Simulation summary

[DFT (r2SCAN)] Mg4Ag5In (space group P4/mmm): total magnetic moment per atom = 0.00 Bohr magnetons per atom
[r2SCAN with the coupling to phonons] Er2Pd3Ga5 (space group Cmc21): Sommerfeld constant γ from r2SCAN = 13.15 mJ/(mol K²)
[Eliashberg theory (on r2SCAN's linear response, with PBEsol's spin-orbit correction)] LaIr2Al2 (space group P4/nmm): r2SCAN electronic specific heat coefficient γ, including any spin-orbit correction = 8.27 mJ/(mol K²), Tc (anisotropic Eliashberg, r2SCAN, any SOC correction included) = 1.4 K, electron-phonon mass enhancement parameter λ = 0.56, superconducting critical temperature Tc from the isotropic Eliashberg equations = 1.2 K, defect-free London length λL calculated with r2SCAN, including the spin-orbit correction if any = 73 nm, clean-limit coherence length (r2SCAN, with any SOC correction) = 304 nm
[DD-RSH-CAM with spin-orbit coupling] spinel ZnGa2O4 (space group Fd-3m): theoretical energy by which the lowest direct gap exceeds the band gap with the DD-RSH-CAM functional = 0.18 eV
[a symmetry test for piezoelectricity] LiCa2FeN2 (space group P42/mnm): largest ratio of the squared effective piezoelectric coefficient e31,f to the absolute permittivity = 0.0 GPa, hydrostatic piezoelectric coefficient dh = 0.0 pC/N, largest shear piezoelectric strain constant = 0.0 pC/N, maximum thickness-shear electromechanical coupling coefficient k² = 0.0 %
[the bands' velocities (r2SCAN, with PBEsol's spin-orbit correction)] Sc4SnN3 (space group P63/mmc): plasma frequency (r2SCAN, with any SOC correction) = 3.37 eV
[DFT (r2SCAN)] Zr2TiN (space group Immm): spin polarization P of the electric current (P < 0 for minority spin) = 0.00 %, smallest principal value of the plasma frequency tensor = 2.72 eV, ωp (maximum over directions) = 4.56 eV, ρ × λ = 16.0 10⁻¹⁶ Ω m², resistivity–mean free path product along the most favorable axis = 9.7 10⁻¹⁶ Ω m², product of bulk resistivity and mean free path along the least favourable axis = 24.9 10⁻¹⁶ Ω m²
[DFT (r2SCAN)] MnAl2Si (space group P42/mnm): mean atomic volume = 15.1 A^3/atom